AFQMC on the volume (with the RPA's size correction) run on CaTiTeO6 (space group No. 149) finished: B_AFQMC = 103.9 GPa, volume from auxiliary-field quantum Monte Carlo = 12.76 Å^3/atom, auxiliary-field quantum Monte Carlo correction to the volume = -0.5 %
r²SCAN run on BaAgAs (space group No. 194) finished: ΔHf = -0.95 eV atom⁻¹